First-principles data

Compound & Space group & Functional & Result \\
\hline
AgTbSe$_2$ & I4$_1$md & DFT (r2SCAN) & number of electrons in occupied 4d states per Ag atom 9.9; band center ε_4d − E$_{VBM}$ of occupied Ag states -3.76 eV; number of electrons in occupied 5d states per Tb atom 1.8; number of electrons in occupied 4p states per Se atom 4.8; band center ε_4p − E$_{VBM}$ of occupied Se states -3.14 eV \\
In$_2$CdIrRb & P4/mmm & DFT (r2SCAN) & number of electrons in occupied 4p states per Rb atom 6.0; occupied Rb 4p band centre relative to E$_F$ -13.10 eV; number of electrons in occupied 5d states per Ir atom 8.2; occupied Ir 5d band centre relative to E$_F$ -2.90 eV; number of electrons in occupied 4d states per Cd atom 10; occupied Cd 4d band centre relative to E$_F$ -9.07 eV \\
Mn$_2$PaSi$_2$C & P4/mmm & DFT (r2SCAN) & number of electrons in occupied 6d states per Pa atom 3.3; number of electrons in occupied 5f states per Pa atom 1.7; occupied Pa 5f band centre relative to E$_F$ -1.42 eV; number of electrons in occupied 3d states per Mn atom 5.7; occupied Mn 3d band centre relative to E$_F$ -2.78 eV; number of electrons in occupied 3p states per Si atom 2.8 \\
RuVTi$_2$ & P4/mmm & DFT (r2SCAN) & number of electrons in occupied 3d states per Ti atom 2.9; occupied Ti 3d band centre relative to E$_F$ -2.08 eV; number of electrons in occupied 3d states per V atom 3.9; occupied V 3d band centre relative to E$_F$ -1.71 eV; number of electrons in occupied 4d states per Ru atom 7.4; occupied Ru 4d band centre relative to E$_F$ -2.92 eV \\
Al$_2$PdY$_6$ & P4$_2$/mnm & DFT (r2SCAN) & number of electrons in occupied 4d states per Y atom 2.0; occupied Y 4d band centre relative to E$_F$ -1.50 eV; number of electrons in occupied 4d states per Pd atom 9.3; occupied Pd 4d band centre relative to E$_F$ -3.60 eV; number of electrons in occupied 3p states per Al atom 2.5; occupied Al 3p band centre relative to E$_F$ -1.75 eV \\
NiRhPd & Cm & DFT (r2SCAN) & number of electrons in occupied 3d states per Ni atom 8.7; occupied Ni 3d band centre relative to E$_F$ -2.17 eV; number of electrons in occupied 4d states per Rh atom 8.2; occupied Rh 4d band centre relative to E$_F$ -2.80 eV; number of electrons in occupied 4d states per Pd atom 9.3; occupied Pd 4d band centre relative to E$_F$ -3.06 eV \\
Rh$_6$Zr$_2$C & Fm$\bar{3}$m & DFT (r2SCAN) & number of electrons in occupied 4d states per Zr atom 2.8; occupied Zr 4d band centre relative to E$_F$ -3.12 eV; number of electrons in occupied 4d states per Rh atom 8.2; occupied Rh 4d band centre relative to E$_F$ -2.97 eV; number of electrons in occupied 2p states per C atom 3.1; occupied C 2p band centre relative to E$_F$ -6.25 eV \\
CuPd$_2$Mg$_6$ & P$\bar{3}$m1 & DFT (r2SCAN) & number of electrons in occupied 4d states per Pd atom 9.7; occupied Pd 4d band centre relative to E$_F$ -3.18 eV; number of electrons in occupied 3d states per Cu atom 9.9; occupied Cu 3d band centre relative to E$_F$ -3.08 eV \\
Ga$_9$As$_8$N & P1 & DFT (r2SCAN) & number of electrons in occupied 4s states per Ga atom 1.0; band center ε_4s − E$_{VBM}$ of occupied Ga states -7.12 eV; number of electrons in occupied 4p states per Ga atom 1.7; band center ε_4p − E$_{VBM}$ of occupied Ga states -4.23 eV; number of electrons in occupied 4s states per As atom 1.4; band center ε_4s − E$_{VBM}$ of occupied As states -11.06 eV \\
HgPbCaCl$_6$ & P$\bar{3}$1c & r2SCAN+rVV10 & number of electrons in occupied 6s states per Pb atom 2.0; band center ε_6s − E$_{VBM}$ of occupied Pb states -5.96 eV; number of electrons in occupied 6p states per Pb atom 1.2; number of electrons in occupied 5d states per Hg atom 10; band center ε_5d − E$_{VBM}$ of occupied Hg states -5.39 eV; number of electrons in occupied 3p states per Cl atom 5.6 \\
Na3Tl2RuO6 & C2/m & DFT (r2SCAN) & number of electrons in occupied 2p states per O atom 5.0; occupied O 2p band centre relative to E$_F$ -4.11 eV \\
GaCuCoSc & F$\bar{4}$3m & DFT (r2SCAN) & number of electrons in occupied 3d states per Sc atom 2.1; occupied Sc 3d band centre relative to E$_F$ -2.27 eV; number of electrons in occupied 3d states per Co atom 7.8; occupied Co 3d band centre relative to E$_F$ -2.29 eV; number of electrons in occupied 3d states per Cu atom 9.7; occupied Cu 3d band centre relative to E$_F$ -3.64 eV \\
Cs2Ca(SeO3)2 & R-3m & DFT (r2SCAN) & number of electrons in occupied 5p states per Cs atom 6.0; band center ε_5p − E$_{VBM}$ of occupied Cs states -6.71 eV; number of electrons in occupied 4p states per Se atom 2.2; band center ε_4p − E$_{VBM}$ of occupied Se states -4.49 eV; number of electrons in occupied 2p states per O atom 5.0; band center ε_2p − E$_{VBM}$ of occupied O states -2.16 eV \\
Al$_2$CuTi$_3$N & Fd$\bar{3}$m & DFT (r2SCAN) & number of electrons in occupied 3d states per Ti atom 2.8; occupied Ti 3d band centre relative to E$_F$ -1.87 eV; number of electrons in occupied 3d states per Cu atom 9.7; occupied Cu 3d band centre relative to E$_F$ -4.02 eV; number of electrons in occupied 3p states per Al atom 2.6; occupied Al 3p band centre relative to E$_F$ -3.23 eV \\
AgRhF5 & C2/c & DFT (r2SCAN) & number of electrons in occupied 4d states per Ag atom 9.7; occupied Ag 4d band centre relative to E$_F$ -1.62 eV; number of electrons in occupied 4d states per Rh atom 6.8; occupied Rh 4d band centre relative to E$_F$ -3.17 eV; number of electrons in occupied 2p states per F atom 5.5; occupied F 2p band centre relative to E$_F$ -4.49 eV \\
Mo$_2$LaO$_7$F & P2/c & DFT (r2SCAN) & number of electrons in occupied 5d states per La atom 0.9; band center ε_5d − E$_{VBM}$ of occupied La states -2.81 eV; number of electrons in occupied 4f states per La atom 0.2; band center ε_4f − E$_{VBM}$ of occupied La states -1.97 eV; number of electrons in occupied 4d states per Mo atom 3.4; band center ε_4d − E$_{VBM}$ of occupied Mo states -3.55 eV \\
Cr$_{12}$P$_7$ & P$\bar{6}$ & DFT (r2SCAN) & number of electrons in occupied 3d states per Cr atom 5.2; occupied Cr 3d band centre relative to E$_F$ -2.29 eV; number of electrons in occupied 3p states per P atom 3.7; occupied P 3p band centre relative to E$_F$ -4.81 eV \\
ZnAgHf & P$\bar{6}$m2 & DFT (r2SCAN) & number of electrons in occupied 5d states per Hf atom 3.4; occupied Hf 5d band centre relative to E$_F$ -2.11 eV; number of electrons in occupied 4d states per Ag atom 9.7; occupied Ag 4d band centre relative to E$_F$ -5.51 eV; number of electrons in occupied 3d states per Zn atom 9.9; occupied Zn 3d band centre relative to E$_F$ -7.48 eV \\
Zn$_2$Pt$_4$MgGe & P4/mmm & DFT (r2SCAN) & number of electrons in occupied 5d states per Pt atom 9.2; occupied Pt 5d band centre relative to E$_F$ -3.93 eV; number of electrons in occupied 3d states per Zn atom 10; occupied Zn 3d band centre relative to E$_F$ -7.86 eV; number of electrons in occupied 4s states per Ge atom 1.5; occupied Ge 4s band centre relative to E$_F$ -9.90 eV \\
PbKF$_3$ & P2$_1$3 & DFT (r2SCAN) & number of electrons in occupied 3p states per K atom 6.0; band center ε_3p − E$_{VBM}$ of occupied K states -11.35 eV; number of electrons in occupied 6s states per Pb atom 1.9; band center ε_6s − E$_{VBM}$ of occupied Pb states -4.84 eV; number of electrons in occupied 6p states per Pb atom 0.7; band center ε_6p − E$_{VBM}$ of occupied Pb states -3.31 eV \\
Ga$_3$V$_4$Sc$_2$C$_3$ & C2/c & DFT (r2SCAN) & number of electrons in occupied 4p states per Ga atom 2.5; occupied Ga 4p band centre relative to E$_F$ -3.47 eV; number of electrons in occupied 2p states per C atom 3.3; occupied C 2p band centre relative to E$_F$ -4.03 eV \\
In$_3$CuPd$_2$ & P4/mmm & DFT (r2SCAN) & number of electrons in occupied 5p states per In atom 2.2; occupied In 5p band centre relative to E$_F$ -4.00 eV \\
CuPt$_4$Pd$_3$ & C2/m & DFT (r2SCAN) & number of electrons in occupied 4d states per Pd atom 9.2; occupied Pd 4d band centre relative to E$_F$ -2.86 eV; number of electrons in occupied 5d states per Pt atom 9.0; occupied Pt 5d band centre relative to E$_F$ -3.16 eV; number of electrons in occupied 3d states per Cu atom 9.7; occupied Cu 3d band centre relative to E$_F$ -2.18 eV \\
BiZn$_2$Sr$_6$ & Immm & DFT (r2SCAN) & number of electrons in occupied 3d states per Zn atom 10; occupied Zn 3d band centre relative to E$_F$ -7.24 eV; number of electrons in occupied 6s states per Bi atom 1.9; occupied Bi 6s band centre relative to E$_F$ -10.79 eV; number of electrons in occupied 6p states per Bi atom 4.9; occupied Bi 6p band centre relative to E$_F$ -2.26 eV \\
(NH$_4$)$_2$Cu(PO$_3$F)$_2$·2H$_2$O & C2/m & r2SCAN+U+rVV10 & number of electrons in occupied 3p states per P atom 1.1; band center ε_3p − E$_{VBM}$ of occupied P states -5.43 eV; number of electrons in occupied 2p states per O atom 5.1; band center ε_2p − E$_{VBM}$ of occupied O states -3.29 eV; number of electrons in occupied 2p states per F atom 5.6; band center ε_2p − E$_{VBM}$ of occupied F states -5.58 eV \\
Fe$_6$Ge$_2$C & P4/mmm & DFT (r2SCAN) & number of electrons in occupied 2p states per C atom 3.6; occupied C 2p band centre relative to E$_F$ -5.39 eV \\
KInVCl6 & P-31c & r2SCAN+U+rVV10 & number of electrons in occupied 3p states per K atom 6.0; band center ε_3p − E$_{VBM}$ of occupied K states -13.13 eV; number of electrons in occupied 5s states per In atom 0.8; band center ε_5s − E$_{VBM}$ of occupied In states -7.88 eV; number of electrons in occupied 5p states per In atom 1.4; number of electrons in occupied 3d states per V atom 3.6 \\
Bi12SnO20 & I23 & DFT (r2SCAN) & number of electrons in occupied 6s states per Bi atom 1.7; band center ε_6s − E$_{VBM}$ of occupied Bi states -8.10 eV; number of electrons in occupied 6p states per Bi atom 1.4; band center ε_6p − E$_{VBM}$ of occupied Bi states -3.33 eV; number of electrons in occupied 5s states per Sn atom 0.7; band center ε_5s − E$_{VBM}$ of occupied Sn states -5.92 eV \\
La2CoNi3 & R-3m & DFT (r2SCAN) & number of electrons in occupied 5d states per La atom 2.6; occupied La 5d band centre relative to E$_F$ -2.71 eV; number of electrons in occupied 4f states per La atom 0.3; occupied La 4f band centre relative to E$_F$ -1.82 eV; number of electrons in occupied 3d states per Ni atom 8.8; occupied Ni 3d band centre relative to E$_F$ -1.97 eV \\
Cu$_4$LaSi$_3$ & P4/mmm & DFT (r2SCAN) & number of electrons in occupied 5d states per La atom 2.5; occupied La 5d band centre relative to E$_F$ -2.80 eV; number of electrons in occupied 4f states per La atom 0.2; occupied La 4f band centre relative to E$_F$ -2.13 eV; number of electrons in occupied 3d states per Cu atom 9.7; occupied Cu 3d band centre relative to E$_F$ -3.40 eV \\
YBa$_5$O$_6$ & C2/m & DFT (r2SCAN) & number of electrons in occupied 5p states per Ba atom 5.8; occupied Ba 5p band centre relative to E$_F$ -14.03 eV; number of electrons in occupied 4d states per Y atom 1.3; occupied Y 4d band centre relative to E$_F$ -4.46 eV; number of electrons in occupied 2p states per O atom 5.2; occupied O 2p band centre relative to E$_F$ -4.18 eV \\
La2RhZnIn & P21/m & DFT (r2SCAN) & number of electrons in occupied 5d states per La atom 2.2; occupied La 5d band centre relative to E$_F$ -2.01 eV; number of electrons in occupied 4f states per La atom 0.2; occupied La 4f band centre relative to E$_F$ -1.66 eV; number of electrons in occupied 4d states per Rh atom 8.4; occupied Rh 4d band centre relative to E$_F$ -2.45 eV \\